Benchmark for Ca3Ga2N4 (C2/c)

Density: calculated: r2SCAN+rVV10 4.31 g/cm³; DFT (PBE) 4.151 g/cm³; hybrid DFT (HSE06) 4.27 g/cm³; DFT (r2SCAN) 4.27 g/cm³ | expt.: 4.211 g/cm³ (α, monoclinic, X-ray density)